Calculated properties

RbMgP (P4/nmm) by PET-MAD-S 1.6 (machine-learned potential) → bulk modulus K 29 GPa
AgCuF6 (R-3, No. 148), +2.4% (11-20) biaxial strain by TASK → magnetic moment 0.00 Bohr magnetons per atom